Simulation summary

## Lu2SbBi in R-3m
PET-OMat-S (machine-learned potential) results
formation energy from the elements: -0.8 eV atom⁻¹

## AlBiS2 in P2/c
PBEsol results
formation energy from the elements: -0.8 eV atom⁻¹

## TaNbWMo in Imm2
LDA results
remark: doubtful: it includes the strain energy of another functional's geometry
formation energy from the elements: -0.1 eV atom⁻¹

## Cu3VSe2Te2 in I-4m2
MACE-MPA-0 (machine-learned potential) results
formation energy from the elements: -0.4 eV atom⁻¹

## Mo2Ru7Co in P3m1
OFR2 results
remark: doubtful: it includes the strain energy of another functional's geometry
formation energy from the elements: 0.1 eV atom⁻¹

## CrVNbN3 in I4mm
HSE06 results
remark: doubtful: it includes the strain energy of another functional's geometry
formation energy from the elements: -1.0 eV atom⁻¹

## Ni2AgPb in P4/mmm
HSE06 results
remark: doubtful: it includes the strain energy of another functional's geometry
formation energy from the elements: 0.2 eV atom⁻¹

## MgLaCu2 in Fm-3m
RPA@r²SCAN results
remark: doubtful: it includes the strain energy of another functional's geometry
formation energy from the elements: -0.1 eV atom⁻¹

## TiPd2O6 in P-31m
PBEsol results
formation energy from the elements: -1.2 eV atom⁻¹

## C6H4INO in P21
GAM results
remark: doubtful: it includes the strain energy of another functional's geometry
formation energy from the elements: 0.0 eV atom⁻¹

## LiCaLuF6 in P3
PBEsol results
formation energy from the elements: -3.8 eV atom⁻¹

## Ti4Ru5Al in P4/mmm
PBEsol results
formation energy from the elements: -0.8 eV atom⁻¹